HfRu2FeC (P2/m) by r²SCAN+SOC → density of states within about 0.4 eV of the Fermi energy 0.430 states/eV per atom
Zr5Te4 (I4/m), (001) slab, 3.8 Å film by r2SCAN → average nearest-neighbor distance 2.836 angstrom, film thickness t from the outermost nuclear positions 3.188 angstrom, shortest nearest-neighbor distance 2.823 angstrom